SrAuN in C2/m by r2SCAN => bulk modulus B 53 GPa